First-principles data

| Formula | Theory | Result |
|---|---|---|
| AlAs(110) [F$\bar{4}$3m]/ScN(100) [Fm$\bar{3}$m] junction | r2SCAN+rVV10 with HSE06 band edges | VBM of AlAs relative to ScN 0.296 eV; CBM of AlAs relative to ScN 1.35 eV |
| F-43m InSb(110) on P63/mmc BaAgSb(10-12) | r2SCAN+rVV10 with HSE06 band edges | VBM of InSb relative to BaAgSb -0.226 eV; CBM of InSb relative to BaAgSb -0.492 eV |
| TaBO$_{4}$(100) [I4$_{1}$/amd]/Ge(110) [Fd$\bar{3}$m] junction | r2SCAN+rVV10 with HSE06 band edges | VBM of TaBO$_{4}$ relative to Ge -3.92 eV; CBM of TaBO$_{4}$ relative to Ge 0.704 eV |
| NaInSe$_{2}$(10$\bar{1}$4) [R$\bar{3}$m]/ZnIn$_{2}$Se$_{4}$(100) [I$\bar{4}$] junction | r2SCAN+rVV10 with HSE06 band edges | VBM of NaInSe$_{2}$ relative to ZnIn$_{2}$Se$_{4}$ 1.25 eV; CBM of NaInSe$_{2}$ relative to ZnIn$_{2}$Se$_{4}$ 1.22 eV |
| ScNiBi(110) [F$\bar{4}$3m]/Ca$_{2}$Si(011) [Pnma] junction | r2SCAN+rVV10 with HSE06 band edges | VBM of ScNiBi relative to Ca$_{2}$Si 0.359 eV; CBM of ScNiBi relative to Ca$_{2}$Si -0.113 eV |
| InGaP$_{2}$(001) [P$\bar{4}$m2] [zincblende (100)]/BiCuS$_{2}$(001) [Pnma] junction | r2SCAN+rVV10 with HSE06 band edges | VBM of InGaP$_{2}$ relative to BiCuS$_{2}$ 0.929 eV; CBM of InGaP$_{2}$ relative to BiCuS$_{2}$ 1.51 eV |
| B$_{6}$O(01$\bar{1}$2) [R$\bar{3}$m]/SiO$_{2}$(10$\bar{1}$0) [P3$_{2}$21] junction | r2SCAN+rVV10 with HSE06 band edges | VBM of B$_{6}$O relative to SiO$_{2}$ 3.89 eV; CBM of B$_{6}$O relative to SiO$_{2}$ -1.17 eV |
| Li$_{2}$PdO$_{2}$(001) [Immm]/Ga$_{2}$O$_{3}$(100) [C2/m] junction | r2SCAN+rVV10 with HSE06 band edges | VBM of Li$_{2}$PdO$_{2}$ relative to Ga$_{2}$O$_{3}$ 1.71 eV; CBM of Li$_{2}$PdO$_{2}$ relative to Ga$_{2}$O$_{3}$ 0.789 eV |
| WSe$_{2}$(0001) [P6$_{3}$/mmc]/SnTe(110) [Fm$\bar{3}$m] junction, lattice match 2 | r2SCAN+rVV10 with HSE06 band edges | VBM of WSe$_{2}$ relative to SnTe -0.769 eV; CBM of WSe$_{2}$ relative to SnTe 0.392 eV |
| InGaAs$_{2}$(001) [P$\bar{4}$m2] [zincblende (100)]/BaSnO$_{3}$(100) [Pm$\bar{3}$m] junction | r2SCAN+rVV10 with HSE06 band edges | VBM of InGaAs$_{2}$ relative to BaSnO$_{3}$ 1.85 eV; CBM of InGaAs$_{2}$ relative to BaSnO$_{3}$ -0.172 eV |
| AlGaN$_{2}$(010) [Pmc2$_{1}$] [wurtzite (10-10)]/AlF$_{3}$(01$\bar{1}$2) [R$\bar{3}$c] junction | r2SCAN+rVV10 with HSE06 band edges | VBM of AlGaN$_{2}$ relative to AlF$_{3}$ 4.39 eV; CBM of AlGaN$_{2}$ relative to AlF$_{3}$ -1.97 eV |
| AgCl(100) [Fm$\bar{3}$m]/CaSnO$_{3}$(0001) [R$\bar{3}$] junction | r2SCAN+rVV10 with HSE06 band edges | VBM of AgCl relative to CaSnO$_{3}$ 1.74 eV; CBM of AgCl relative to CaSnO$_{3}$ -0.701 eV |